Computed values

| crystal | space group | case | functional | remark | result |
|---|---|---|---|---|---|
| (010)-oriented orthorhombic Ta₂NbP₃ surface | Amm2 | 4.9 Å film | DFT-PBEsol | doubtful: the cell's symmetry or starting geometry may have kept it from a lower structure | density of states within about 0.2 eV of the Fermi level 0.737 states/eV per atom |
| triclinic GaAlAs₂ | P1 | neutral V_Al defect (site 2 of 3), 24-atom cell | MS2 | - | largest spin moment on one atom 0.137 μB |